Simulation summary

crystal & symmetry & system & theory & remark & result \\
\hline
gas-phase reaction RuO4 + Si(OH)(OSiH3)3 → RuO3(OSi(OSiH3)3)(OH) & - & second reactant: a molecular model of a lone silanol; surface modeled: silica & transition-state theory with Eckart tunneling on ωB97M-V//ωB97X-D3(BJ) & not checked against measurements & log10(k∞/cm³ molecule⁻¹ s⁻¹) at 100 °C -31.4; log10(k∞/cm³ molecule⁻¹ s⁻¹) at 200 °C -28.0; log10(k∞/cm³ molecule⁻¹ s⁻¹) at 300 °C -25.8; log10(k∞/cm³ molecule⁻¹ s⁻¹) at 400 °C -24.3 \\
polar Pca2₁ ZrO₂ with cation-site fractions of 12.5% In and 12.5% Nb & - & stress-free, one quasi-random Zr24In4Nb4O64 cell, single domain, axis 1 the long one and 3 along the polarization as counted from fluorite & DFT-LDA & not checked against measurements & elastic stiffness coefficient c11 (Voigt notation) 352 GPa; elastic stiffness coefficient c22 (Voigt notation) 372 GPa; elastic stiffness coefficient c33 (Voigt notation) 353 GPa; elastic stiffness coefficient c23 (Voigt notation) 129 GPa; elastic stiffness coefficient c13 (Voigt notation) 108 GPa; elastic stiffness coefficient c12 (Voigt notation) 146 GPa \\
gas-phase reaction TiI → Ti + I & - & - & a collision-limit estimate on PBE0-D3(BJ) & not checked against measurements; a ground state's spin is unsure & log10 of an upper bound on the high-pressure rate constant in s⁻¹ at 200 °C -21.0; log10 of an upper bound on the high-pressure rate constant in s⁻¹ at 300 °C -14.8; log10 of an upper bound on the high-pressure rate constant in s⁻¹ at 400 °C -10.5 \\
clean (100) surface of TiN & - & I atom (bonded to Ti of the surface; one of 2 alike) of intact adsorbed SiH2I2, coverage 0.86 per nm² & r2SCAN+rVV10 & partly dissociated, with a bond stretched by over 18% & d(I–Ti_surf) 2.85 Å; height h above the top non-H atom of the adsorbate-free slab 2.8 Å \\
CO adsorbed on Si(100)-(2×1), with one NH2 and one H on each dimer, and every NH2 on the same side of the row & - & coverage 0.85 per nm², reacted: CH2NO (with NH2 from the surface, on Si) & rev-vdW-DF2//r2SCAN+rVV10 & not checked against measurements; other products may be lower & ΔE_ads, reactive, from the gas phase (exothermic < 0) -0.85 eV \\
amorphous Ga-Zn oxide (Ga:Zn = 2:1) & - & Ga atom (bonded to 5 O; 3.84 Å from the defect) at an O vacancy holding two H (charge 0; as two H on metals; the missing O was bonded to 3 Ga; nearest metals Ga at 1.6 Å, Ga at 2.2 Å, Ga at 3.1 Å, Zn at 3.2 Å and Ga at 3.3 Å) & r²SCAN & such values missed their lab check; a learned potential made the glass & ⁷¹Ga QCC (C_Q) 17.4 MHz; electric field gradient asymmetry parameter 0.81 \\
the reaction SiH2(CH3)2* → SiH(CH3)2* + H* on Mo(110) & - & - & optB88-vdW//rev-vdW-DF2 & the same calculation in rev-vdW-DF2 missed its lab check; it probably has a faster way to split & transition-state energy relative to the adsorbed reactant 0.02 eV; transition-state energy referenced to the vapour-phase reactant -1.96 eV \\
substitutional nitrogen impurity (N_O) in amorphous In-Ga-Zn-O of composition In:Ga:Zn = 4:2:3 & - & at an O site originally bonded to Zn at 1.94 Å, In at 2.12 Å, In at 2.24 Å, In at 2.28 Å & DD-PBE0 & a learned potential made the glass; not checked against measurements, and a related check on crystals missed; a single hole may be bound too weakly; one site in one model & trap depth Ec − Et (1+/0) 1.00 eV; trap depth Ec − Et (0/1-) 1.34 eV; trap level Et − Ev (1+/0) 1.94 eV; trap level Et − Ev (0/1-) 1.61 eV \\
dehydrated amorphous SiO₂ with strained, exposed Si sites and 1.4 free OH/nm² & - & C atom (bonded to 3 H and C) of intact adsorbed BuOH, coverage 0.69 per nm² & r2SCAN+rVV10 & one small patch, and a learned potential made the glass; the surface is metastable, as it has a lower form & C-H bond distance 1.09 Å; bonded C–C distance 1.52 Å; height h above the top non-H atom of the adsorbate-free slab -0.1 Å \\
amorphous InGaZnO4 (cooled at 270 K/ps) & - & Zn atom (bonded to 5 O; 3.89 Å from the defect) at an O vacancy holding two H (charge 0; as two H on metals; the missing O was bonded to 3 Zn; nearest metals Zn at 1.6 Å, Zn at 2.1 Å, Zn at 2.3 Å, Zn at 3.1 Å and In at 3.7 Å) & r²SCAN & such values missed their lab check; a learned potential made the glass & ⁶⁷Zn NMR quadrupolar coupling parameter C_Q -9.5 MHz; electric field gradient asymmetry parameter 0.63 \\
the first transition state in the aqueous cleavage of the Ge-H bond of Ge(SiH3)2F-H (a cluster model of SiGe) by HF & - & 3 further explicit waters, etchant at 1 mol/L, associative path; at this point: Ge-F forms and H transfer & B3LYP-D4/C-PCM & - & r(Ge–H_leaving) 1.539 Å; absolute value of the imaginary frequency 406 cm^-1; Ge···F distance for the bond being formed 2.327 Å; ∠(incoming group···central atom–leaving group) 83 deg \\
GaP & P63mc & prismatic stacking fault on (11-20), with a shift of 1/2[1-101] & r²SCAN & - & expansion normal to the fault plane 0.224 Å \\
β-Ga2O3 & C2/m & C on O's site next to N on O's site, in its lowest form at each charge & HSE & its two charges lie on unlike sites or axes; not checked against measurements & Fermi level above EV at which the stable charge state changes between +1 and -1, for a hydrostatic volume change of -1.5% 2.697 eV; Fermi level above EV at which the stable charge state changes between +1 and -1, for a hydrostatic volume change of +1.5% 2.703 eV; ε(+1/-1) − E_VBM at -2% biaxial (001) strain 2.912 eV; ε(+1/-1) − E_VBM at +2% biaxial (001) strain 2.420 eV; Fermi level above EV at which the stable charge state changes between +1 and -1, at -1% strain under uniaxial stress along [100] 2.763 eV; Fermi level above EV at which the stable charge state changes between +1 and -1, at +1% strain under uniaxial stress along [100] 2.633 eV \\
Ga in place of one Cu atom 5.4 Å below the Cu(100) surface & - & - & rev-vdW-DF2 & - & h_Ga above the clean-surface top atomic plane -5.33 Å; distance of Ga from the ideal lattice position 0.03 Å; distance from the gallium atom to its nearest copper neighbor 2.57 Å; partial charge on Ga from Bader analysis 0.26 e; maximal displacement magnitude among host atoms 0.08 Å \\
bare cobalt(0001) & - & reaction MoO2Cl2 → MoO2Cl* + Cl* at a full inhibitor layer of acetylacetone (enol) (bound by Hacac → C5H7O2* + ½ H2; 2.7 per nm²), 1.47 nm² cell & optB88-vdW//r2SCAN+rVV10 & not checked against measurements & energy change of reaction from isolated reactants to adsorbed products -0.61 eV \\
gas-phase dissociative ionization e⁻ + Ta(NEtMe)3 → Ta(NEtMe)2 + NEtMe⁺ (rearranged) + 2 e⁻ & - & - & r2SCAN-D4//ωB97X-D3(BJ) & not checked against measurements & thermochemical threshold Eth(0 K) 8.80 eV \\